First-principles data

Fe3(BO3)2 (Pnnm, No. 58)
functional: r²SCAN+U
density of states effective mass for electrons: 1.2 m0
NC (300 K): 3.3e+19 per cm³
CB1–CB2 separation within the CBM spin channel: 0.57 eV
hole effective mass: 13 m0
mh* (DOS): 9.3 m0
effective density of states in the valence band at 300 K: 7.1e+20 per cm³

BaRhF5 (barium rhodium fluoride) (P212121, No. 19)
functional: r2SCAN meta-GGA
electron effective mass: 5.50 m0

BaRh6Ge3Si (P-6m2, No. 187)
functional: r2SCAN meta-GGA
mean atoms-in-molecules (AIM) charge on Ba: 1.18 e
mean atoms-in-molecules (AIM) charge on Rh: -0.44 e
mean atoms-in-molecules (AIM) charge on Ge: 0.20 e
mean atoms-in-molecules (AIM) charge on Si: 0.89 e

Mg4(CN2)N2 (Pnma, No. 62)
functional: r2SCAN meta-GGA
nearest-neighbour C–N distance: 1.22 Å
nearest-neighbour Mg–N distance: 2.06 Å

NaNbOCl4 (C2, No. 5)
functional: HSE06 hybrid DFT
computed direct band gap: 3.62 eV
computed E_gap with SO coupling: 3.53 eV

ScSiSe3 (R-3, No. 148)
functional: r²SCAN+rVV10 shifted to the HSE06 gap
computed excess of the optical onset over the energy gap: 0.13 eV
direct-transition absorption onset at α = 10 × 10⁴ cm⁻¹: 2.95 eV
direct contribution to the absorption coefficient at 589 nm: 0.00 per μm
ideal PCE at 0.5 μm absorber thickness (direct transitions only): 17.9 %

Cr2PdC (chromium palladium carbide) (R3m, No. 160)
functional: r2SCAN meta-GGA
L*: 78
CIELAB a*: 3
colour coordinate b*: 1
colour coordinate C* (CIELAB): 3

Ag3TeS4 (I-42m, No. 121)
functional: r²SCAN+rVV10
average volume per atom: 24.2 Å^3/atom

CaLaSbTe (R3m, No. 160)
functional: r²SCAN+rVV10
average volume per atom: 33.8 Å^3/atom

Ag2PdCr2S6 (silver palladium chromium sulfide) (C2/m, No. 12)
functional: r2SCAN meta-GGA
46 component of the elastic stiffness tensor in Voigt notation: 1.4 GPa

PdSbSe4 (C2/m, No. 12)
functional: r²SCAN+rVV10
free-carrier plasma energy without interband screening: 2.61 eV
lowest principal unscreened plasma frequency: 2.29 eV
lowest plasmon energy: 19.06 eV
αs (opaque sample): 55 %
visible light transmittance of a 10 nm film: 24 %
hyperbolic spectral bandwidth Δ(ħω): 0.00 eV

La3CSe2 (C2/c)
functional: r²SCAN+rVV10
R at λ = 450 nm: 24 %
R at λ = 550 nm: 27 %
R at λ = 633 nm: 27 %
R at λ = 650 nm: 27 %

rhombohedral BaBiO3
functional: GW (G₀W₀@r²SCAN)
computed VBM–CBM gap: 0.80 eV

Ca-Sc-Pt compound CaSc3Pt4 (P4/mmm, No. 123)
functional: r2SCAN meta-GGA
real part of the dielectric constant at a wavelength of 633 nm: -7.5
ε″(633 nm): 8.9

ScFeRh4Ga2 (P4/mmm)
functional: r2SCAN meta-GGA
nearest-neighbour Fe–Rh distance: 2.59 Å
nearest-neighbour Rh–Ga distance: 2.59 Å
nearest-neighbour Sc–Rh distance: 2.68 Å

LuTe3 (lutetium telluride) (Cmcm, No. 63)
functional: r²SCAN+rVV10
L*: 76
CIELAB a*: 9
colour coordinate b*: 28
colour coordinate C* (CIELAB): 30